Simulation summary

Within r2SCAN meta-GGA, tetragonal UMnAsN (P4/nmm, tetragonal) is found to have a mean Bader basin volume (U) of 18.6 Å³, a mean Bader basin volume (Mn) of 13.1 Å³, a mean Bader basin volume (As) of 25.1 Å³ and a mean Bader basin volume (N) of 11.9 Å³.
hexagonal LaTiSn3 (P6_3/mmc, hexagonal) was studied in r2SCAN meta-GGA, where its volume equals 25.6 Å³ per atom.
Within r2SCAN meta-GGA, orthorhombic RbKPt2O4 (Amm2, orthorhombic) is found to have a largest spin moment within a sphere of 0.39 μB.
cubic PuNi4Au (F-43m, cubic) was studied in r2SCAN meta-GGA, where its states at the Fermi level equals 0.54 per eV per atom.
Within r2SCAN meta-GGA, trigonal RbInThCl6 (P-31c, trigonal) is found to have a r2SCAN gap without the coupling of 3.57 eV.
Ba6SeS5 (C2/m) was studied in r2SCAN+rVV10, where its bulk modulus equals 46 GPa.
Within r2SCAN+rVV10, monoclinic RbNa3Ga4Se6 (C2/m, monoclinic) is found to have a distance to the next valence band of 0.65 eV.
La2ScAlO6 (P21/c) was studied in r2SCAN meta-GGA, where its hydrostatic bulk modulus equals 178 GPa.
tetragonal MgTi4Ni5 (P4/mmm, tetragonal) was studied in r2SCAN meta-GGA, where its wavelength (dip in reflectance) equals 650 nm and its reflectance (dip in reflectance) equals 34 %.
triclinic CoCrPaO6 (P-1, triclinic) was studied in r2SCAN+U, where its hole mass (at 3° from the normal to the bc plane) equals 1.9 m_e, its hole mass (at 15° from b) equals 5.6 m_e and its hole mass (at 11° from c) equals 8.3 m_e.
Within r2SCAN meta-GGA, orthorhombic SrRh2B2 (Fddd, orthorhombic) is found to have an elastic constant (C11) of 190 GPa, an elastic constant (C12) of 117 GPa, an elastic constant (C13) of 133 GPa, an elastic constant (C22) of 273 GPa, an elastic constant (C23) of 91.2 GPa and an elastic constant (C33) of 224 GPa.
Within r2SCAN meta-GGA, hexagonal Tc3Pd (P6_3/mmc, hexagonal) is found to have a mean Bader charge (Tc) of 0.21 e and a mean Bader charge (Pd) of -0.64 e.